First-principles data

Ag3Ni, (111) surface slab, slab thickness of about 9 Å by r²SCAN → electron work function 4.57 eV